formula  case  functional  remark  result
bilayer of α-In2Se3-type Ga2Te3 (fourfold side down) sliding from AbBcA BaAcB to AbBcA CbBaC stacking  sites labeled bottom to top, uppercase for anions and lowercase for cations  r2SCAN+rVV10  not checked against measurements; rough, as the gap is nearly or fully closed; a layer's own planes slip at some shifts, so it may keep its form only by symmetry  change in the electrostatic potential discontinuity, top-side minus bottom-side vacuum 16.6 mV; switchable 2D polarisation (half the magnitude of the change in vertical dipole per unit area) 0.074 pC/m; interlayer binding energy (in AbBcA CbBaC stacking) 17.17 meV/Å²
two-layer stack of MgCl2 over GaS in parallel orientation with interlayer slip from AbbA BcA to AbbA CaB  atomic planes listed from the bottom, A/B/C for anions, layers strained to share one in-plane unit cell  HSE06-D3(BJ) on r2SCAN+rVV10 geometries  not checked against measurements  change in the electrostatic potential discontinuity, top-side minus bottom-side vacuum -9.2 mV; switchable 2D polarisation (half the magnitude of the change in vertical dipole per unit area) 0.041 pC/m
SnSSe over SnSe2 (S, Sn and Se planes from the bottom up) under AbC AcB-to-AbC BaC sliding  atomic planes listed from the bottom, A/B/C for anions, layers strained to share one in-plane unit cell  HSE06-D3(BJ) on r2SCAN+rVV10 geometries  not checked against measurements  change in the electrostatic potential discontinuity, top-side minus bottom-side vacuum -33.7 mV; switchable 2D polarisation (half the magnitude of the change in vertical dipole per unit area) 0.149 pC/m